Computed values

With ωB97M-V/SMD//B3LYP-D4, we obtain for the water-only wet etch step on an oxidized Zr nitride surface (cluster ZrF₃-NH₂, Zr-N bond hydrolyzed) (3 further explicit waters, in pure water, hydrolysis) (remark: this method missed its lab check; includes the metal's uptake of water; the metal may hold too few waters) a complexation free energy at 25 °C (reactant complex minus separated reactants) of -149.1 kJ/mol, a Gibbs energy of activation Δ‡G from separated reactants (zirconium–nitrogen bond cleavage, T = 25 °C) of -103.2 kJ/mol and a ΔG(separated reactants → product complex) at 25 °C of -147.8 kJ/mol.
Calculations on the aqueous oxidation of the Si-Si bond of SiH2-Si on an edge of a ten-atom cage cut from silicon and capped with H, as on a (100) face (a cluster model of silicon) by H2SO5 (3 further explicit waters, etchant at 1 mol/L, its parts already together, one-step oxidation) with ωB97M-V/SMD//B3LYP-D4 (remark: this method missed its lab check) yield a complexation free energy at 25 °C (reactant complex minus separated reactants) of 31.9 kJ/mol, a Gibbs energy of the transition state relative to the separated reactants (2 Si-O bonds form, Si-Si breaks, O-O breaks and 2 H transfers, 25 °C) of 142.8 kJ/mol and a ΔG(separated reactants → product complex) at 25 °C of -443.4 kJ/mol.
Calculations on the solution-phase Si-Si bond oxidation of Si(OH)₃-SiH₂OH (Si cluster model, oxidizer: H₂O₂, solvent: water) (3 further explicit waters, etchant at 1 mol/L, multistep oxidation) with ωB97M-V/SMD//B3LYP-D4 (remark: this method missed its lab check) yield a complexation free energy at 25 °C (reactant complex minus separated reactants) of 14.6 kJ/mol, a first transition-state Gibbs energy referenced to infinitely separated reactants (silicon–oxygen bond formation and 2 hydrogen transfers, 25 °C) of 76.1 kJ/mol, a ΔG(INT1, adduct) at 25 °C relative to separated reactants of 68.1 kJ/mol, a Gibbs free energy of the second intermediate (adduct) relative to the separated reactants at 25 °C of 50.7 kJ/mol, a Gibbs energy of the third transition state relative to the separated reactants (Si-O forms, Si-Si breaks, O-O breaks and 2 H transfers, 25 °C) of 96.5 kJ/mol and a ΔG(separated reactants → product complex) at 25 °C of -574.1 kJ/mol.
With ωB97M-V/SMD//B3LYP-D4, we obtain for the aqueous cleavage of the Si-N bond of Si(NHSiH3)(NH2)2-NHSiH3 (a cluster model of silicon nitride) by water (helped by NH3) (3 further explicit waters, etchant at 1 mol/L, associative path) (remark: this method missed its lab check) a complexation free energy at 25 °C (reactant complex minus separated reactants) of 24.2 kJ/mol, a Gibbs free energy of the first transition state (Si-O bond formation and H transfer) relative to the separated reactants at 25 °C of 69.7 kJ/mol, a ΔG(INT1, adduct) at 25 °C relative to separated reactants of 68.5 kJ/mol, a Gibbs free energy of the second intermediate (adduct) relative to the separated reactants at 25 °C of 3.1 kJ/mol, a ΔG‡ of TS3 (step with 2 H transfers) with respect to the separated reactants at 25 °C of 53.7 kJ/mol and a Gibbs free energy of the third intermediate (adduct) relative to the separated reactants at 25 °C of 36.2 kJ/mol.
Calculations on the aqueous cleavage of the Si-O bond of Si(OH)3-OB(OH)2 (a cluster model of borosilicate glass) by F⁻ with NH4⁺ (3 further explicit waters, etchant at 1 mol/L, its parts already together, associative path) with PBE0-D3(BJ)/SMD//B3LYP-D4 (remark: this method missed its lab check) yield a complexation free energy at 25 °C (reactant complex minus separated reactants) of 0.7 kJ/mol, a relative Gibbs energy of TS1 (Si-F formation, 25 °C, separated reactants taken as zero) of 42.1 kJ/mol, a Gibbs energy of the addition intermediate at 25 °C measured from the isolated reactants of 12.9 kJ/mol, a relative free energy of TS2 at 25 °C (Si-O cleavage, separated reactants taken as zero) of 50.7 kJ/mol and a ΔG(separated reactants → product complex) at 25 °C of 15.3 kJ/mol.
Calculations on the aqueous cleavage of the Si-C bond of Si(OH)-CH2 at a corner of the cage Si4(CH2)6, whose other corners bear H (a cluster model of SiC) by acid hydrolysis with H3O⁺ (3 further explicit waters, etchant at 1 mol/L, dissociative path) with PBE0-D3(BJ)/SMD//B3LYP-D4 (remark: this method missed its lab check; probably too high, as the hydronium must stay beside the bond) yield a complexation free energy at 25 °C (reactant complex minus separated reactants) of 23.0 kJ/mol, a Gibbs energy of the first transition state relative to the separated reactants (Si-C breaks and 3 H transfers, 25 °C) of 150.7 kJ/mol, a free-energy change at 25 °C from the separated reactants to the intermediate with the bond broken and the site left vacant of 68.4 kJ/mol and a ΔG(separated reactants → product complex) at 25 °C of -34.9 kJ/mol.
Calculations on the aqueous cleavage of the Mo-O bond of MoO2(OH)-OMoO2OH (a cluster model of MoO3) by H3PO4 (no further explicit waters, etchant at 1 mol/L, a path on which the metal first binds the new group) with ωB97M-V/C-PCM//B3LYP-D4 (remark: this method missed its lab check; includes the metal's uptake of water; the metal may hold too few waters; forms with a further bridge, which can be much lower, were left out) yield a complexation free energy at 25 °C (reactant complex minus separated reactants) of 11.8 kJ/mol, a relative Gibbs energy of TS1 (Mo-O formation, 25 °C, separated reactants taken as zero) of -1.3 kJ/mol, a free-energy difference at 25 °C (first intermediate, with the bond intact and a non-water entering group attached to the metal, minus separated reactants) of -15.1 kJ/mol, a relative free energy of the second transition structure (H transfer) at 25 °C, with the sum of the isolated reactants set to zero of 15.7 kJ/mol, a G(INT2) − G(separated reactants) at 25 °C (bond intact, new non-aqua ligand on the metal) of 13.1 kJ/mol and a ΔG(TS3, Mo–O cleavage) vs. separated reactants at 25 °C of 29.1 kJ/mol.
Calculations on OH⁻-mediated Si–N bond scission in the SiCN model cluster SiF₃-N(CH₃)SiH₃ in water (3 further explicit waters, etchant at 1 mol/L, associative path) with r2SCAN-D4/SMD//B3LYP-D4 (remark: this method missed its lab check) yield a complexation free energy at 25 °C (reactant complex minus separated reactants) of 31.5 kJ/mol, a Gibbs free energy of the first transition state (Si-O bond formation and H transfer) relative to the separated reactants at 25 °C of 35.4 kJ/mol, a ΔG(INT1, adduct) at 25 °C relative to separated reactants of -63.1 kJ/mol, a relative free energy of the second transition structure (H transfer) at 25 °C, with the sum of the isolated reactants set to zero of -29.8 kJ/mol, a Gibbs free energy of the second intermediate (adduct) relative to the separated reactants at 25 °C of -33.5 kJ/mol and a Gibbs free energy of the third intermediate (adduct) relative to the separated reactants at 25 °C of -43.5 kJ/mol.
Calculations on the aqueous cleavage of the Si-O bond of SiF-O at a corner of the cube Si8O12, whose other corners bear H (a cluster model of SiO2) by F⁻ (3 further explicit waters, etchant at 1 mol/L, associative path) with PBE0-D3(BJ)/SMD//B3LYP-D4 (remark: this method missed its lab check) yield a complexation free energy at 25 °C (reactant complex minus separated reactants) of 37.4 kJ/mol, a relative Gibbs energy of TS1 (Si-F formation, 25 °C, separated reactants taken as zero) of 47.5 kJ/mol, a Gibbs energy of the addition intermediate at 25 °C measured from the isolated reactants of 25.8 kJ/mol, a relative free energy of TS2 at 25 °C (Si-O cleavage, separated reactants taken as zero) of 71.4 kJ/mol and a ΔG(separated reactants → product complex) at 25 °C of 13.4 kJ/mol.
Calculations on the aqueous oxidation of the Si-B bond of SiH2(OH)-BH3⁻ (a cluster model of boron-doped silicon) by H2O2 with HF (3 further explicit waters, etchant at 1 mol/L, its parts already together, one-step oxidation) with r2SCAN-D4/SMD//B3LYP-D4 (remark: this method missed its lab check) yield a complexation free energy at 25 °C (reactant complex minus separated reactants) of 8.5 kJ/mol, a Gibbs energy barrier ΔG‡ from separated reactants, new Si-O and B-O bonds, cleaved Si-B and O-O bonds and H transfer, 25 °C of 67.1 kJ/mol and a ΔG(separated reactants → product complex) at 25 °C of -473.2 kJ/mol.
Calculations on the aqueous cleavage of the Si-N bond of SiF3-NHSiH3 (a cluster model of silicon nitride) by OH⁻ (1 further explicit water, etchant at 1 mol/L, associative path) with LC-ωPBE-D3(BJ)/SMD//B3LYP-D4 (remark: this method missed its lab check; with so few waters the separated reactants lie too high, so the etchant seems too reactive) yield a complexation free energy at 25 °C (reactant complex minus separated reactants) of -22.1 kJ/mol, a first transition-state Gibbs energy referenced to infinitely separated reactants (silicon–oxygen bond formation and 2 hydrogen transfers, 25 °C) of 21.6 kJ/mol, a Gibbs energy of the addition intermediate at 25 °C measured from the isolated reactants of -104.2 kJ/mol, a Gibbs free energy ΔG at 25 °C of the second transition state, involving cleavage of the Si–N bond and 2 hydrogen transfers, referenced to infinitely separated reactants of -33.5 kJ/mol and a ΔG(separated reactants → product complex) at 25 °C of -117.7 kJ/mol.
With ωB97M-V/SMD//B3LYP-D4, we obtain for water-induced Si–Si bond scission in the Si(SiH₃)(OH)₂-SiH₃ cluster model of silicon in aqueous solution (1 further explicit water, in pure water, associative path) (remark: this method missed its lab check) a complexation free energy at 25 °C (reactant complex minus separated reactants) of 12.8 kJ/mol, a first transition-state Gibbs energy referenced to infinitely separated reactants (silicon–oxygen bond formation and 2 hydrogen transfers, 25 °C) of 111.6 kJ/mol, a Gibbs energy of the addition intermediate at 25 °C measured from the isolated reactants of 97.6 kJ/mol, a G_TS2 − ΣG(isolated reactants) at 25 °C (cleavage of the Si–Si bond and transfer of H) of 111.5 kJ/mol and a ΔG(separated reactants → product complex) at 25 °C of -97.5 kJ/mol.
Calculations on Ti-O bond breaking by H₂O₂(aq), without O-O scission, in TiO₂ modeled as a Ti(OH)F₂-OTi(OH)₃ cluster (3 further explicit waters, etchant at 1 mol/L, a path on which the metal first binds the new group) with PBE0-D3(BJ)/SMD//B3LYP-D4 (remark: this method missed its lab check; includes the metal's uptake of water; the metal may hold too few waters; forms with a further bridge, which can be much lower, were left out) yield a complexation free energy at 25 °C (reactant complex minus separated reactants) of -8.7 kJ/mol, a relative Gibbs energy of TS1 (Ti-O formation, 25 °C, separated reactants taken as zero) of 12.8 kJ/mol, a free-energy difference at 25 °C (first intermediate, with the bond intact and a non-water entering group attached to the metal, minus separated reactants) of 2.3 kJ/mol, a relative free energy of the second transition structure (H transfer) at 25 °C, with the sum of the isolated reactants set to zero of -2.1 kJ/mol, a G(INT2) − G(separated reactants) at 25 °C (bond intact, new non-aqua ligand on the metal) of -19.7 kJ/mol and a ΔG‡ of TS3 (step with 2 H transfers) with respect to the separated reactants at 25 °C of -19.0 kJ/mol.
Calculations on the aqueous cleavage of the Si-O bond of Si(OH)2F-OH by two HF (3 further explicit waters, etchant at 1 mol/L, its parts already together, associative path) with ωB97M-V/SMD//B3LYP-D4 (remark: this method missed its lab check) yield a complexation free energy at 25 °C (reactant complex minus separated reactants) of 20.1 kJ/mol, a first transition-state Gibbs energy referenced to infinitely separated reactants (silicon–fluorine bond formation and 4 hydrogen transfers, 25 °C) of 44.7 kJ/mol, a Gibbs energy of the addition intermediate at 25 °C measured from the isolated reactants of 13.3 kJ/mol, a relative free energy of TS2 at 25 °C (Si-O cleavage, separated reactants taken as zero) of 23.6 kJ/mol and a ΔG(separated reactants → product complex) at 25 °C of -8.4 kJ/mol.
With LC-ωPBE-D3(BJ)/SMD//B3LYP-D4, we obtain for the reaction in water in which HF and H₃O⁺ jointly split the Sn–N bond of a Sn(OH)₃-NHSn(OH)₃ cluster mimicking an oxidized tin nitride surface (3 further explicit waters, etchant at 1 mol/L, its parts already together, a path on which the metal first binds the new group) (remark: this method missed its lab check; includes the metal's uptake of water; the metal may hold too few waters; forms with a further bridge, which can be much lower, were left out) a complexation free energy at 25 °C (reactant complex minus separated reactants) of -133.6 kJ/mol, a Gibbs free energy ΔG at 25 °C of the second transition state, in which the Sn–N bond breaks and H is transferred, referenced to infinitely separated reactants of -78.0 kJ/mol and a ΔG(separated reactants → product complex) at 25 °C of -194.5 kJ/mol.
Calculations on the aqueous cleavage of the Si-H bond of Si-H on the dimer of a nine-atom cage cut from Si(100) and capped with H (a cluster model of silicon) by acid hydrolysis with H3O⁺ (3 further explicit waters, etchant at 1 mol/L, direct path with no adduct) with LC-ωPBE-D3(BJ)/SMD//B3LYP-D4 (remark: this method missed its lab check; probably too high, as the hydronium must stay beside the bond) yield a complexation free energy at 25 °C (reactant complex minus separated reactants) of 31.4 kJ/mol, a G(TS) − ΣG(isolated reactants) at 25 °C for Si–O formation and Si–H scission with H transfer of 178.4 kJ/mol and a ΔG(separated reactants → product complex) at 25 °C of -0.7 kJ/mol.
With ωB97M-V/SMD//B3LYP-D4, we obtain for the aqueous cleavage of the Si-O bond of Si(OH)F2-OH by F⁻ with NH4⁺ (3 further explicit waters, etchant at 1 mol/L, its parts already together, associative path) (remark: this method missed its lab check) a complexation free energy at 25 °C (reactant complex minus separated reactants) of 2.0 kJ/mol, a relative Gibbs energy of TS1 (Si-F formation, 25 °C, separated reactants taken as zero) of 19.4 kJ/mol, a ΔG(INT1, adduct) at 25 °C relative to separated reactants of -14.9 kJ/mol, a Gibbs free energy of the second intermediate (adduct) relative to the separated reactants at 25 °C of 35.7 kJ/mol, a ΔG(isolated reactants → TS3) at 25 °C with Si-O bond breaking and H transfer in TS3 of 40.6 kJ/mol and a ΔG(separated reactants → product complex) at 25 °C of 12.8 kJ/mol.
Calculations on the aqueous cleavage of the Si-N bond of Si(OH)3-NHSiH3 (a cluster model of silicon nitride) by H3PO4 (2 further explicit waters, etchant at 1 mol/L, associative path) with PBE0-D3(BJ)/SMD//B3LYP-D4 (remark: this method missed its lab check) yield a complexation free energy at 25 °C (reactant complex minus separated reactants) of 10.6 kJ/mol, a relative Gibbs energy of TS1 (Si-O formation, 25 °C, separated reactants taken as zero) of 35.4 kJ/mol, a Gibbs energy of the addition intermediate at 25 °C measured from the isolated reactants of 1.2 kJ/mol, a relative free energy of TS2 at 25 °C (Si-N cleavage, separated reactants taken as zero) of 16.6 kJ/mol and a ΔG(separated reactants → product complex) at 25 °C of -43.7 kJ/mol.
Calculations on wet-chemical oxidation of the Ge–Ge bond in the germanium model Ge(GeH₃)₃-GeH₃ with aqueous H₂SO₅ as the oxidant (3 further explicit waters, etchant at 1 mol/L, its parts already together, one-step oxidation) with PBE0-D3(BJ)/SMD//B3LYP-D4 (remark: this method missed its lab check) yield a complexation free energy at 25 °C (reactant complex minus separated reactants) of 27.7 kJ/mol, a Gibbs energy of the transition state relative to the separated reactants (2 Ge-O bonds form, Ge-Ge breaks, O-O breaks and 2 H transfers, 25 °C) of 124.6 kJ/mol and a ΔG(separated reactants → product complex) at 25 °C of -331.1 kJ/mol.
With ωB97M-V/C-PCM//B3LYP-D4, we obtain for the aqueous cleavage of the Si-O bond of Si(OH)2-O in the ring Si(OH)2O(Si(OH)2O)2 (a cluster model of strained SiO2) by water (helped by H3PO4) (3 further explicit waters, etchant at 1 mol/L, associative path) (remark: this method missed its lab check) a complexation free energy at 25 °C (reactant complex minus separated reactants) of 4.5 kJ/mol and a ΔG(separated reactants → product complex) at 25 °C of 22.0 kJ/mol.
Calculations on water attack on cluster-modeled SiCN (Si(NH₂)₃-N(CH₃)SiH₃) with Si-N bond rupture in aqueous solution (3 further explicit waters, in pure water, associative path) with PBE0-D3(BJ)/SMD//B3LYP-D4 (remark: this method missed its lab check) yield a complexation free energy at 25 °C (reactant complex minus separated reactants) of -1.2 kJ/mol, a relative free energy of the second transition structure (H transfer) at 25 °C, with the sum of the isolated reactants set to zero of 11.5 kJ/mol, a Gibbs free energy of the second intermediate (adduct) relative to the separated reactants at 25 °C of -5.4 kJ/mol and a Gibbs free energy of TS3 (Si-O bond formation) relative to the separated reactants at 25 °C of 56.9 kJ/mol.
Calculations on the aqueous-phase reaction of OH⁻ with Si(SiH₃)F₂-SiH₃ (Si cluster model) that breaks the Si-Si bond (4 further explicit waters, etchant at 1 mol/L, associative path) with LC-ωPBE-D3(BJ)/SMD//B3LYP-D4 (remark: this method missed its lab check) yield a complexation free energy at 25 °C (reactant complex minus separated reactants) of 22.5 kJ/mol, a first transition-state Gibbs energy referenced to infinitely separated reactants (silicon–oxygen bond formation and 2 hydrogen transfers, 25 °C) of 24.2 kJ/mol, a Gibbs energy of the addition intermediate at 25 °C measured from the isolated reactants of -51.8 kJ/mol, a G_TS2 − ΣG(isolated reactants) at 25 °C (cleavage of the Si–Si bond and transfer of H) of 7.1 kJ/mol and a ΔG(separated reactants → product complex) at 25 °C of -156.9 kJ/mol.
Calculations on H₃PO₄ attack on SiF₃-CH₂SiH₃ (a cluster representing SiC or SiCO) in water leading to Si–C cleavage (3 further explicit waters, etchant at 1 mol/L, associative path) with PBE0-D3(BJ)/SMD//B3LYP-D4 (remark: this method missed its lab check) yield a complexation free energy at 25 °C (reactant complex minus separated reactants) of 29.9 kJ/mol, a Gibbs energy of the first transition state relative to the separated reactants (2 Si-O bonds form, 25 °C) of 86.8 kJ/mol, a Gibbs energy of the addition intermediate at 25 °C measured from the isolated reactants of 62.6 kJ/mol, a free energy of the second transition state (Si–C bond breaking and hydrogen transfer) relative to the isolated reactants at 25 °C of 148.6 kJ/mol and a ΔG(separated reactants → product complex) at 25 °C of -52.6 kJ/mol.
With LC-ωPBE-D3(BJ)/SMD//B3LYP-D4, we obtain for water attack on cluster-modeled V₂O₅ (VO(OH)₂-OVO(OH)₂) with V-O bond rupture in aqueous solution (3 further explicit waters, in pure water, hydrolysis) (remark: this method missed its lab check; includes the metal's uptake of water; the metal may hold too few waters; forms with a further bridge, which can be much lower, were left out) a complexation free energy at 25 °C (reactant complex minus separated reactants) of 18.5 kJ/mol and a Gibbs energy of activation Δ‡G from separated reactants (vanadium–oxygen bond cleavage, T = 25 °C) of 46.1 kJ/mol.
Calculations on the aqueous cleavage of the Ge-N bond of Ge(OH)3-NHGeH3 (a cluster model of germanium oxynitride) by H2O2 (keeping its O-O bond) (3 further explicit waters, etchant at 1 mol/L, associative path) with LC-ωPBE-D3(BJ)/SMD//B3LYP-D4 (remark: this method missed its lab check) yield a complexation free energy at 25 °C (reactant complex minus separated reactants) of 20.9 kJ/mol, a first transition-state Gibbs energy referenced to infinitely separated reactants (germanium–oxygen bond formation and 2 hydrogen transfers, 25 °C) of 51.9 kJ/mol, a ΔG(INT1, adduct) at 25 °C relative to separated reactants of 0.5 kJ/mol, a ΔG(TS2) vs. separated reactants (Ge–O formation, 3 H transfers, 25 °C) of 52.6 kJ/mol, a Gibbs free energy of the second intermediate (adduct) relative to the separated reactants at 25 °C of 27.4 kJ/mol and a ΔG(TS3, Ge–O cleavage) vs. separated reactants at 25 °C of 34.5 kJ/mol.
Calculations on the Si–N bond-breaking reaction between HF and Si(NH₂)₂(OH)-NHSiH₃ (silicon nitride in the cluster approximation) under aqueous conditions (4 further explicit waters, etchant at 1 mol/L, associative path) with ωB97M-V/SMD//B3LYP-D4 (remark: this method missed its lab check) yield a complexation free energy at 25 °C (reactant complex minus separated reactants) of -1.7 kJ/mol, a relative Gibbs energy of TS1 (Si-F formation, 25 °C, separated reactants taken as zero) of 7.2 kJ/mol, a ΔG(INT1, adduct) at 25 °C relative to separated reactants of -44.0 kJ/mol, a relative free energy of the second transition structure (H transfer) at 25 °C, with the sum of the isolated reactants set to zero of 12.5 kJ/mol, a Gibbs free energy of the second intermediate (adduct) relative to the separated reactants at 25 °C of 8.8 kJ/mol and a ΔG‡ of TS3 (step with 2 H transfers) with respect to the separated reactants at 25 °C of 13.0 kJ/mol.
Calculations on the aqueous cleavage of the Si-H bond of SiF3-H by HF2⁻ with NH4⁺ (3 further explicit waters, etchant at 1 mol/L, its parts already together, associative path) with r2SCAN-D4/SMD//B3LYP-D4 (remark: this method missed its lab check) yield a complexation free energy at 25 °C (reactant complex minus separated reactants) of 29.0 kJ/mol, a ΔG(INT1, adduct) at 25 °C relative to separated reactants of 6.9 kJ/mol, a ΔG of TS2 vs. separated reactants (Si–F formation, 25 °C) of 15.3 kJ/mol, a Gibbs free energy of the second intermediate (adduct) relative to the separated reactants at 25 °C of -13.0 kJ/mol, a Gibbs free energy of the third intermediate (adduct) relative to the separated reactants at 25 °C of -26.1 kJ/mol and a ΔG_TS4 relative to infinitely separated reactants (Si-F made, H transferred), 25 °C of 1.2 kJ/mol.
With LC-ωPBE-D3(BJ)/SMD//B3LYP-D4, we obtain for acid hydrolysis of the Ge–O bond in the SiGe cluster model GeH(SiH₃)₂-OH by aqueous H₃O⁺ (3 further explicit waters, etchant at 1 mol/L, associative path) (remark: this method missed its lab check) a complexation free energy at 25 °C (reactant complex minus separated reactants) of 21.5 kJ/mol, a Gibbs energy of the addition intermediate at 25 °C measured from the isolated reactants of 26.6 kJ/mol, a Gibbs free energy ΔG at 25 °C of the second transition state, in which the Ge–O bond breaks and H is transferred, referenced to infinitely separated reactants of 23.7 kJ/mol and a ΔG(separated reactants → product complex) at 25 °C of 21.3 kJ/mol.
Calculations on the cleavage of the In-O bond in In(OH)₂(H₂O)-OSi(OH)₃ (a model cluster for In silicate) by aqueous HF (3 further explicit waters, etchant at 1 mol/L, a path on which the metal first binds the new group) with LC-ωPBE-D3(BJ)/SMD//B3LYP-D4 (remark: this method missed its lab check; includes the metal's uptake of water; the metal may hold too few waters; forms with a further bridge, which can be much lower, were left out) yield a complexation free energy at 25 °C (reactant complex minus separated reactants) of -49.5 kJ/mol.
With r2SCAN-D4/SMD//B3LYP-D4, we obtain for the aqueous oxidation of the Si-Sb bond of SiH2(OH)-SbH2 (a cluster model of antimony-doped silicon) by H2O2 with NH3 (3 further explicit waters, etchant at 1 mol/L, its parts already together, multistep oxidation) (remark: this method missed its lab check) a complexation free energy at 25 °C (reactant complex minus separated reactants) of 12.8 kJ/mol, a relative Gibbs energy of TS1 (Si-O formation, 25 °C, separated reactants taken as zero) of 42.1 kJ/mol, a ΔG(INT1, adduct) at 25 °C relative to separated reactants of 24.4 kJ/mol, a relative free energy of the bond-cleaved second intermediate bearing a new group on its center (25 °C, sum of isolated reactants set to zero) of 17.0 kJ/mol, a Gibbs energy of the third transition state relative to the separated reactants (Sb-O forms, O-O breaks and H transfer, 25 °C) of 27.9 kJ/mol and a ΔG(separated reactants → product complex) at 25 °C of -408.1 kJ/mol.
With ωB97M-V/SMD//B3LYP-D4, we obtain for oxidation of the Ge-Ge bond of cluster-model germanium, GeH(OH)₂-GeH₃, by H₂O₂ with added HF in water (3 further explicit waters, etchant at 1 mol/L, its parts already together, multistep oxidation) (remark: this method missed its lab check) a complexation free energy at 25 °C (reactant complex minus separated reactants) of 19.8 kJ/mol, a Gibbs free energy of the first transition state (Ge-O bond formation and H transfer) relative to the separated reactants at 25 °C of 112.2 kJ/mol, a ΔG(INT1, adduct) at 25 °C relative to separated reactants of 40.6 kJ/mol, a ΔG of TS2 vs. separated reactants (Ge–F formation, 25 °C) of 88.6 kJ/mol, a Gibbs free energy of the second intermediate (adduct) relative to the separated reactants at 25 °C of 72.9 kJ/mol and a Gibbs energy of the third transition state relative to the separated reactants (Ge-O forms, Ge-Ge breaks, O-O breaks and 2 H transfers, 25 °C) of 116.0 kJ/mol.
Calculations on the aqueous cleavage of the Hf-O bond of Hf(OH)3-OY(OH)2(H2O) (a cluster model of doped or mixed HfO2) by HF2⁻ (3 further explicit waters, etchant at 1 mol/L, a path on which the metal first binds the new group) with ωB97M-V/SMD//B3LYP-D4 (remark: this method missed its lab check; includes the metal's uptake of water; the metal may hold too few waters; forms with a further bridge, which can be much lower, were left out) yield a complexation free energy at 25 °C (reactant complex minus separated reactants) of -111.4 kJ/mol, a ΔG of TS2 vs. separated reactants (Hf–F formation, 25 °C) of -113.3 kJ/mol, a G(INT2) − G(separated reactants) at 25 °C (bond intact, new non-aqua ligand on the metal) of -185.7 kJ/mol and a ΔG(TS3, Hf–O cleavage) vs. separated reactants at 25 °C of -115.7 kJ/mol.